Simulation summary

compound & system & functional & remark & result \\
\hline
substitutional Sn on an Ga site with added F near the amorphous HfO2/amorphous InGaZnO4 interface & 1.1 Å into the amorphous InGaZnO4 from interface 1 & TASK & one site in one model; a metastable level in HSE06; the glass itself may hold the carrier; the passivant doesn't stay bonded at the defect; includes a wider rearrangement of the stack; involves a charge at which the stack's own anions bond to each other; the same calculation in HSE06 missed its lab check & thermodynamic charge-state transition energy (+2/+1) measured from the valence band top of amorphous InGaZnO4 0.62 eV \\
an O vacancy with added N near the interface of amorphous SiO2 on amorphous InGaZnO4 & 3.1 Å into the amorphous InGaZnO4 from interface 2 & HISS & one site in one model; a metastable level in HSE06; the glass itself may hold the carrier; the defect moves or rebonds away from this site; includes a wider rearrangement of the stack; an unsure charge correction; its depth differs with its charge; the same calculation in HSE06 missed its lab check & thermodynamic charge-state transition energy (+4/+3) measured from the valence band top of amorphous InGaZnO4 3.43 eV \\
N-on-O substitutional defect near the amorphous Al2O3/amorphous InGaZnO4 heterointerface & 6.6 Å into the amorphous InGaZnO4 from interface 2, at a site bonded to 2 Ga + 1 In + 1 Zn & DFT (r2SCAN) & one site in one model; a metastable level in HSE06; the glass itself may hold the carrier; includes a wider rearrangement of the stack; not converged with the cell's size; its depth differs with its charge; the same calculation in HSE06 missed its lab check & thermodynamic charge-state transition energy (+1/0) measured from the valence band top of amorphous InGaZnO4 0.74 eV \\